Computed values

compound; case; method; remark; result
InGaZnO4 in the amorphous phase; "Ga atom (bonded to 4 O; 3.72 Å from the defect) at interstitial H (charge -1; as H on metal; nearest metals Zn at 1.6 Å, Zn at 1.8 Å, In at 2.7 Å, In at 2.7 Å and Zn at 3.2 Å)"; LAK on r²SCAN geometries; "such values missed their lab check; a learned potential made the glass; usually not the lowest form at this charge; includes a lasting rearrangement of the glass"; ⁷¹Ga quadrupole coupling C_Q (eQV_zz/h) -16.8 MHz
Ga2O3 in the amorphous phase; "Ga atom (bonded to 4 O; 3.77 Å from the defect) at an O vacancy holding one H (charge -1; as H on metal; the missing O was bonded to 3 Ga; nearest metals Ga at 1.1 Å, Ga at 1.6 Å, Ga at 2.5 Å, Ga at 3.1 Å and Ga at 3.4 Å)"; LAK on r²SCAN geometries; "such values missed their lab check; a learned potential made the glass; metals trap two of the electrons, and in HSE06 such forms are almost never as stable as charge +1"; ⁷¹Ga quadrupole coupling C_Q (eQV_zz/h) -16.9 MHz
amorphous In-Ga-Zn oxide (In:Ga:Zn = 5:1:3); "Ga atom (bonded to 5 O; 3.51 Å from the defect) at an O vacancy holding one H (charge -1; as H on metal; the missing O was bonded to 1 Ga and 2 Zn; nearest metals In at 1.6 Å, In at 1.8 Å, Zn at 1.9 Å, Zn at 3.5 Å and In at 3.6 Å)"; HSE06 on r²SCAN geometries; "such values missed their lab check; a learned potential made the glass; it may ionize in a larger cell; metals trap two of the electrons, and in HSE06 such forms are almost never as stable as charge +1"; ⁷¹Ga quadrupole coupling C_Q (eQV_zz/h) -25.1 MHz
amorphous oxide with a metal composition of In:Ga:Zn = 2:2:1; "Ga atom (bonded to 3 O; to 4 O without the defect; 3.10 Å from the defect) at interstitial H (charge -1; as a hydroxyl; nearest metals Zn at 2.5 Å, In at 2.7 Å, Zn at 2.7 Å, In at 3.0 Å and Ga at 3.1 Å)"; HSE06 on r²SCAN geometries; "such values missed their lab check; a learned potential made the glass; metals trap two of the electrons, and in HSE06 such forms are almost never as stable as charge +1"; ⁷¹Ga quadrupole coupling C_Q (eQV_zz/h) 20.1 MHz
amorphous oxide with a metal composition of In:Ga:Zn = 1:3:2; Ga atom (bonded to 4 O at 1.80 to 1.88 Å) (the lower in coupling of 2 such), defect-free, melt-quenched sample 4; LAK on r²SCAN geometries; "such values missed their lab check; a learned potential made the glass"; ⁷¹Ga quadrupole coupling C_Q (eQV_zz/h) -11.4 MHz
amorphous oxide with a metal composition of In:Ga:Zn = 1:1:4; "Ga atom (bonded to 4 O; 2.73 Å from the defect) at interstitial H (charge +1; as a hydroxyl; nearest metals Zn at 2.3 Å, Ga at 2.4 Å, Ga at 2.7 Å, Zn at 2.8 Å and Zn at 3.2 Å)"; HSE06 on r²SCAN geometries; "such values missed their lab check; a learned potential made the glass; includes a lasting rearrangement of the glass"; ⁷¹Ga quadrupole coupling C_Q (eQV_zz/h) 33.8 MHz
amorphous oxide with a metal composition of In:Ga:Zn = 2:1:1; "Ga atom (bonded to 4 O; 3.63 Å from the defect) at an O vacancy holding two H (charge 0; as two H on metals; the missing O was bonded to 3 In and 1 Zn; nearest metals In at 2.0 Å, In at 2.2 Å, In at 2.3 Å, Zn at 3.1 Å and Ga at 3.6 Å)"; HSE06 on r²SCAN geometries; "such values missed their lab check; a learned potential made the glass"; ⁷¹Ga quadrupole coupling C_Q (eQV_zz/h) 18.7 MHz
amorphous In-Ga oxide (In:Ga = 1:5); "Ga atom (bonded to 5 O; 3.91 Å from the defect) at interstitial H (charge -1; as a hydroxyl; nearest metals Ga at 2.4 Å, Ga at 2.4 Å, In at 2.5 Å, In at 2.6 Å and Ga at 3.0 Å)"; LAK on r²SCAN geometries; "such values missed their lab check; a learned potential made the glass; metals trap two of the electrons, and in HSE06 such forms are almost never as stable as charge +1"; ⁷¹Ga quadrupole coupling C_Q (eQV_zz/h) 6.7 MHz
amorphous oxide with a metal composition of In:Ga:Zn = 1:2:1; "Ga atom (with a share of the trapped electrons; neighbours O at 1.90, 1.96 and 2.08 Å; nearest metal Zn at 2.38 Å; 4.02 Å from the defect) at an O vacancy holding one H (charge -1; as H on metal; the missing O was bonded to 1 In, 2 Ga and 1 Zn; nearest metals Zn at 1.8 Å, In at 2.2 Å, Ga at 2.4 Å, Ga at 3.1 Å and Zn at 3.4 Å)"; HSE06 on r²SCAN geometries; "such values missed their lab check; a learned potential made the glass; it may ionize in a larger cell; metals trap two of the electrons, and in HSE06 such forms are almost never as stable as charge +1"; "⁷¹Ga quadrupole coupling C_Q (eQV_zz/h) -33.5 MHz; electric-field-gradient (EFG) asymmetry η 0.43"
amorphous ternary oxide containing indium and gallium in a mole ratio of 1 to 2; "Ga atom (bonded to 5 O; 3.61 Å from the defect) at an O vacancy holding two H (charge 0; as two H on metals; the missing O was bonded to 1 In and 2 Ga; nearest metals Ga at 1.9 Å, In at 2.4 Å, In at 3.1 Å, Ga at 3.3 Å and Ga at 3.4 Å)"; HSE06 on r²SCAN geometries; "such values missed their lab check; a learned potential made the glass; includes a lasting rearrangement of the glass"; ⁷¹Ga quadrupole coupling C_Q (eQV_zz/h) -13.5 MHz
amorphous oxide with a metal composition of In:Ga:Zn = 2:1:2; "Ga atom (bonded to 4 O; to 5 O without the defect; 3.04 Å from the defect) at interstitial H (charge -1; as a hydroxyl; nearest metals Zn at 2.5 Å, In at 2.7 Å, Ga at 2.7 Å, Ga at 2.9 Å and Ga at 3.0 Å)"; LAK on r²SCAN geometries; "such values missed their lab check; a learned potential made the glass; it may ionize in a larger cell; metals trap two of the electrons, and in HSE06 such forms are almost never as stable as charge +1; includes a lasting rearrangement of the glass"; ⁷¹Ga quadrupole coupling C_Q (eQV_zz/h) 31.3 MHz
amorphous ternary oxide containing gallium and zinc in a mole ratio of 1 to 1; Ga atom (bonded to 4 O at 1.80 to 1.86 Å), defect-free, melt-quenched sample 2; r²SCAN with semicore states; "such values missed their lab check; a learned potential made the glass"; ⁷¹Ga quadrupole coupling C_Q (eQV_zz/h) 11.0 MHz
amorphous In-Ga oxide (In:Ga = 2:1); "Ga atom (bonded to 4 O; 3.33 Å from the defect) at interstitial H (charge +1; as a hydroxyl; nearest metals Ga at 2.3 Å, Ga at 2.5 Å, In at 2.7 Å, In at 3.1 Å and In at 3.3 Å)"; DFT-r2SCAN; "such values missed their lab check; a learned potential made the glass; includes a lasting rearrangement of the glass"; "⁷¹Ga quadrupole coupling C_Q (eQV_zz/h) 18.3 MHz; electric-field-gradient (EFG) asymmetry η 0.69"
amorphous ternary oxide containing indium and gallium in a mole ratio of 1 to 1; "Ga atom (bonded to 4 O; 3.84 Å from the defect) at an O vacancy (charge 0; the missing O was bonded to 1 In and 2 Ga; nearest metals Ga at 1.7 Å, Ga at 1.7 Å, In at 2.5 Å, In at 2.9 Å and Ga at 3.2 Å)"; HSE06 on r²SCAN geometries; "such values missed their lab check; a learned potential made the glass"; ⁷¹Ga quadrupole coupling C_Q (eQV_zz/h) -9.1 MHz